Q: What does r2SCAN+rVV10 give for bulk tetragonal (P4mm) KNbO3 (stress-free) (remark: not checked against measurements)?
A: The edge a of its 5-atom cell is 3.970 Å, the edge b of its 5-atom cell is 3.970 Å and the edge c of its 5-atom cell is 4.063 Å.

Q: What does r2SCAN+rVV10 give for bulk tetragonal BaTiO3 (space group P4mm) (at -3% biaxial strain in its (001) plane) (remark: not checked against measurements)?
A: The edge a of its 5-atom cell is 3.846 Å, the edge b of its 5-atom cell is 3.846 Å and the edge c of its 5-atom cell is 4.276 Å.